Calculated properties

With r²SCAN, we obtain for 193Ir Mössbauer spectroscopy of Ir5Ru4 (space group I4/mmm) a ⟨δ⟩ relative to Ir metal of 0.55 mm/s.

Calculations on 193Ir Mössbauer spectroscopy of NbIr3Ba4O12 (space group R-3m) with r²SCAN yield a ⟨δ⟩ relative to Ir metal of -1.22 mm/s.

With r²SCAN, we obtain for 193Ir Mössbauer spectroscopy of Ir3CoY2Ge4 (space group P-4m2) a ⟨δ⟩ relative to Ir metal of 0.60 mm/s.

Calculations on 193Ir Mössbauer spectroscopy of GaIr4La2Si3 (space group P-4m2) with r²SCAN yield a ⟨δ⟩ relative to Ir metal of 0.60 mm/s.

Calculations on 193Ir Mössbauer spectroscopy of Ir4FeMn3 (space group Pmmm) with r²SCAN yield a ⟨δ⟩ relative to Ir metal of 0.66 mm/s.

Calculations on the 193Ir Mössbauer spectrum of Nb4Ir5In (space group P4/mmm) with r²SCAN yield a ⟨δ⟩ relative to Ir metal of 0.79 mm/s.

With r²SCAN, we obtain for the 193Ir Mössbauer spectrum of Ba4LaIr3O12 (space group C2/m) a ⟨δ⟩ relative to Ir metal of -0.53 mm/s.

Calculations on 193Ir Mössbauer spectroscopy of IrMgCa (space group P-62m) with r²SCAN yield a ⟨δ⟩ relative to Ir metal of 1.60 mm/s.

Calculations on 193Ir Mössbauer spectroscopy of GaIr2LaGe (space group P4/nmm) with r²SCAN yield a ⟨δ⟩ relative to Ir metal of 0.26 mm/s.

With r²SCAN, we obtain for 193Ir Mössbauer spectroscopy of Ga5Ir3Sc2 (space group Cmc21) a ⟨δ⟩ relative to Ir metal of 0.92 mm/s.

Calculations on 193Ir Mössbauer spectroscopy of Ir7Mg4P6 (space group Im-3m) with r²SCAN yield a ⟨δ⟩ relative to Ir metal of -0.66 mm/s.

With r²SCAN, we obtain for 193Ir Mössbauer spectroscopy of Ir3Co (space group R-3m) a ⟨δ⟩ relative to Ir metal of 0.30 mm/s.

Calculations on 193Ir Mössbauer spectroscopy of GaIr2Y6 (space group Immm) with r²SCAN yield a ⟨δ⟩ relative to Ir metal of 2.39 mm/s.

Calculations on the 193Ir Mössbauer spectrum of Nb3VIr4 (space group P2/m) with r²SCAN yield a ⟨δ⟩ relative to Ir metal of 1.14 mm/s.

With r²SCAN, we obtain for 193Ir Mössbauer spectroscopy of SnIr2SrSb (space group P4/nmm) a ⟨δ⟩ relative to Ir metal of -0.51 mm/s.

Calculations on 193Ir Mössbauer spectroscopy of Ir12Mg2Si7 (space group P-6) with r²SCAN yield a ⟨δ⟩ relative to Ir metal of -0.43 mm/s.